Q: What does transition-state theory on HSE06-D3(BJ)//r2SCAN+rVV10 give for the etch step (*Si)2(*SiH)SiH + HF(g) + H2O(g) → (*Si)(*SiH)SiHF + *SiH + H2O(g) (HF breaking the Si-Si back bond, with H2O as the proton's relay) on Si(100)-(2×1), with one H on each dimer atom (1.18 nm² cell) (remark: r2SCAN+rVV10 missed its lab check on barriers)?
A: The base-10 logarithm of the forward rate constant in s⁻¹ at 25 °C, with the adsorbed state as the initial state is -13.8, the base-10 logarithm of the forward rate constant in s⁻¹ at 250 °C, with the adsorbed state as the initial state is -3.2 and the base-10 logarithm of the forward rate constant in s⁻¹ at 600 °C, with the adsorbed state as the initial state is 2.3.

Task: estimate the transition-state theory on rev-vdW-DF2//r2SCAN+rVV10 result for the reaction N-SiH2I* + H → N-SiH2* + HI (ligand's removal by a hydrogen atom; following N-H* + SiH2I2 → N-SiH2I* + HI; the grafted Si is bonded to one NH of the surface) on (0001) surface of β-Si3N4 covered with NH2 (6.0 nm⁻²) and NH (6.0 nm⁻²) (A_cell = 1.50 nm²) (remark: not checked against measurements; the products lie above the transition state; the saddle may be that of another motion).
Answer: log_10 k(100 °C) for barrier crossing by the adsorbed reactant (k in s⁻¹) 12.0

Task: estimate the transition-state theory on HSE06-D3(BJ)//r2SCAN+rVV10 result for the reaction O-H* + O-Hf(OMe)3* → (O)2Hf(OMe)2* + MeOH (later ligand exchange; following O-H* + Hf(OMe)4 → O-Hf(OMe)3* + MeOH; the grafted Hf is bonded to one O and two OH of the surface) on amorphous SiO2 with 4.1 OH per nm² (1.45 nm² cell) (remark: r2SCAN+rVV10 missed its lab check on barriers; one patch of a glass that a learned potential made; the products lie above the transition state).
Answer: decadic logarithm of the kinetic constant for passing over the barrier, k in s⁻¹, at 100 °C 11.0, decadic logarithm of the kinetic constant for passing over the barrier, k in s⁻¹, at 200 °C 11.3, decadic logarithm of the kinetic constant for passing over the barrier, k in s⁻¹, at 300 °C 11.5 and decadic logarithm of the kinetic constant for passing over the barrier, k in s⁻¹, at 400 °C 11.6

Q: What does transition-state theory on rev-vdW-DF2//r2SCAN+rVV10 give for the reaction Ge2H6(g) → GeH3* + GeH3* (dissociative adsorption; GeH3 goes to the Si atom and GeH3 to the Ge atom) at two bonded surface atoms (bare Si and bare Ge) on otherwise H-covered Si(110) (1.25 nm² cell) (remark: r2SCAN+rVV10 missed its lab check on barriers)?
A: The base-10 logarithm of the rate constant (s⁻¹) at 800 °C, with the adsorbed state as the initial state is 10.3 and the base-10 logarithm of the rate constant (s⁻¹) at 1000 °C, with the adsorbed state as the initial state is 10.7.

Q: What does transition-state theory on r2SCAN+rVV10 give for the etch step (*Ge)2(*GeH)GeF + HF(g) + HF(g) → (*Ge)2GeF2 + *GeH2 + HF(g) (HF breaking the Ge-Ge dimer bond, with a second HF as the proton's relay) on hydrogen-passivated Ge(100)-2×1 surface with one hydrogen atom on each dimer atom (A_cell = 1.28 nm²) (remark: this method missed its lab check on barriers; a higher saddle may lie on the way)?
A: The log10 of the forward rate constant (s⁻¹) at 25 °C, starting from the adsorbed reactant is -13.3, the log10 of the forward rate constant (s⁻¹) at 250 °C, starting from the adsorbed reactant is -2.3 and the log10 of the forward rate constant (s⁻¹) at 600 °C, starting from the adsorbed reactant is 3.6.